First-principles data

compound  symmetry  case  observed  method  remark  result
Ga4ScAlN6  #8  N-site P (site 2 of 6), 1 in every 18 substituted  -  HSE06+D3(BJ)-ATM  -  calculated largest energy gap near the Fermi level 2.941 eV; calculated HOMO-LUMO gap 2.941 eV
zinc-blende titanium monocarbide  -  C-site N, 6.25% N substitution  -  PBEsol  -  calculated largest energy gap near the Fermi level 0.263 eV; calculated HOMO-LUMO gap 0.000 eV
rubidium calcium fluoride  #221  neutral Rb vacancy, 40-atom simulation cell  undoped RbCaF3 (perovskite, Pm-3m): band gap = 10.8 eV (impurity luminescence excitation spectrum)  HSE06  -  calculated largest energy gap near the Fermi level 8.263 eV; total spin moment ms of the cell 1 μ_B
2H-tungsten diselenide  #194  Se-site Te, 1 in every 16 substituted  undoped WSe2 (P63/mmc): band gap = 1.2 eV (indirect)  PBE+D3(BJ)  -  calculated largest energy gap near the Fermi level 0.827 eV; calculated HOMO-LUMO gap 0.827 eV
Na3CaYSe4  #215  Y-site Pb, 1 in every 4 substituted  -  HSE06  -  calculated largest energy gap near the Fermi level 2.681 eV; calculated HOMO-LUMO gap 0.795 eV; total spin moment ms of the cell 1 μ_B; highest spin magnetic moment among all atomic sites 0.124 μ_B
Ge2Sc2Te5  #164  -  -  HSE06  -  calculated largest energy gap near the Fermi level 1.029 eV; calculated HOMO-LUMO gap 1.029 eV
MoWO6  #99  O-site P (next to 1 W), biaxial ε∥ = +1.5% on (001), 4.17% P  -  HSE06  doubtful: the moment doesn't fit the electron count, so bands are partly filled on this k-mesh  calculated largest energy gap near the Fermi level 0.382 eV; calculated HOMO-LUMO gap 0.000 eV; total spin moment ms of the cell 1.5 μ_B; highest spin magnetic moment among all atomic sites 0.750 μ_B
In4Se3S  #156  neutral Se vacancy (site 2 of 3), 32-atom simulation cell  -  HSE06@PBE  -  calculated largest energy gap near the Fermi level 0.863 eV; calculated HOMO-LUMO gap 0.863 eV
trigonal GST-225  -  -  optical gap = 0.5 eV (hexagonal)  rev-vdW-DF2  -  calculated largest energy gap near the Fermi level 0.259 eV; calculated HOMO-LUMO gap 0.259 eV
Al2PAs  R3m  neutral P vacancy, 28-atom cell  -  r2SCAN  -  calculated largest energy gap near the Fermi level 1.153 eV; calculated HOMO-LUMO gap 0.000 eV
CdZn6O7  #12  neutral O vacancy (site 2 of 4), 42-atom simulation cell  -  HSE06  -  calculated largest energy gap near the Fermi level 1.625 eV; calculated HOMO-LUMO gap 1.625 eV
PZT 50/50  #6  -  -  HSEsol  -  calculated largest energy gap near the Fermi level 3.571 eV; calculated HOMO-LUMO gap 3.571 eV
In2Ga3YN6  #156  N-site C (site 1 of 6), 5.56% C substitution  -  PBEsol  -  calculated largest energy gap near the Fermi level 0.215 eV; calculated HOMO-LUMO gap 0.000 eV
α-cristobalite silicon dioxide  #92  -  SiO2 (amorphous): band gap = 8.9 eV (approximate)  PBE0@PBE  -  calculated largest energy gap near the Fermi level 8.173 eV; calculated HOMO-LUMO gap 8.173 eV
LaTeCl  #62  Te-site Br, 25% Br substitution  -  r2SCAN  -  calculated largest energy gap near the Fermi level 1.387 eV; calculated HOMO-LUMO gap 0.000 eV
Na3AlP2  C2/c  -  -  PBE  -  calculated largest energy gap near the Fermi level 1.477 eV; calculated HOMO-LUMO gap 1.477 eV
GeBi2Te4  -  neutral Bi vacancy (site 1 of 2) in a sheet, 28-atom simulation cell, biaxially strained in-plane by +1%  -  PBE  -  calculated largest energy gap near the Fermi level 0.597 eV; calculated HOMO-LUMO gap 0.000 eV
NaLiAsPN4  #82  N-site O, 1 in every 16 substituted  -  PBEsol  -  calculated largest energy gap near the Fermi level 2.130 eV; calculated HOMO-LUMO gap 0.426 eV
Al2SeS  #187  neutral Se antisite on the S site, 32-atom simulation cell  -  HSE06  -  calculated largest energy gap near the Fermi level 1.845 eV; calculated HOMO-LUMO gap 1.845 eV
ZnCd3S4  Cm  neutral Zn-on-Cd antisite (site 1 of 3), 32-atom cell  -  LDA  -  calculated largest energy gap near the Fermi level 1.072 eV; calculated HOMO-LUMO gap 1.072 eV
Pb5S4Se  #12  neutral S vacancy (site 2 of 2), 30-atom simulation cell  -  r2SCAN  doubtful: the k-points may have missed a band edge, or a crossing of bands  calculated largest energy gap near the Fermi level 0.792 eV
Na3Ag2Cl5  #12  -  -  HSE06@PBE  -  calculated largest energy gap near the Fermi level 4.147 eV; calculated HOMO-LUMO gap 4.147 eV
ScBi2FeO6  #146  -  -  LDA  not the ground state  calculated largest energy gap near the Fermi level 0.974 eV; calculated HOMO-LUMO gap 0.974 eV
TiSiC2  P3m1  N substituting for C (site 3 of 6), 16.7% N  -  LDA  -  calculated largest energy gap near the Fermi level 0.711 eV; calculated HOMO-LUMO gap 0.000 eV